DFT results

crystal & symmetry & system & theory & remark & result \\
\hline
Rh2Al3 & P-3m1 & on the lattice of Pt2Al3 & PBEsol & - & minimum optical phonon frequency ω$_{min}$ at the Γ point (imaginary modes negative) 156.9 cm⁻¹ \\
Sn$_2$ZnHgSb$_4$ & I$\bar{4}$, No. 82 & - & PET-OMAD-S (machine-learned potential) & - & minimum optical phonon frequency ω$_{min}$ at the Γ point (imaginary modes negative) 29.93 cm⁻¹ \\
Zn$_4$Hg$_2$S$_5$Se & R3m, No. 160 & (0001)-plane biaxial strain: +1% & Stillinger-Weber (force field) & - & minimum optical phonon frequency ω$_{min}$ at the Γ point (imaginary modes negative) 32.61 cm⁻¹ \\
Ca2HfZrP4 & P2/m & on the lattice of Sr2HfZrP4 & r²SCAN & - & minimum optical phonon frequency ω$_{min}$ at the Γ point (imaginary modes negative) 57.50 cm⁻¹ \\
Au$_3$Rb$_2$CsP$_2$ & R$\bar{3}$m, No. 166 & - & PET-OMAD-S+D3(BJ) (machine-learned potential) & - & minimum optical phonon frequency ω$_{min}$ at the Γ point (imaginary modes negative) 52.04 cm⁻¹ \\
MoTiSi$_4$C$_6$ & Pmm2, No. 25 & - & PBEsol & - & minimum optical phonon frequency ω$_{min}$ at the Γ point (imaginary modes negative) 87.27 cm⁻¹ \\
Ga$_2$STe$_2$ & Imm2, No. 44 & - & r²SCAN & - & minimum optical phonon frequency ω$_{min}$ at the Γ point (imaginary modes negative) 64.80 cm⁻¹; direction-averaged lattice contribution to the thermal conductivity at 300 K 6.821 W/mK; isotropic average of the lattice thermal conductivity tensor at 300 K in the absence of isotopic disorder 6.995 W/mK \\
CsAuH2 & R-3m & - & PET-MAD-S 1.6 (machine-learned potential) & doubtful: it relaxed to a cell whose proportions differ from the given one's by over 8% & minimum optical phonon frequency ω$_{min}$ at the Γ point (imaginary modes negative) 45.14 cm⁻¹ \\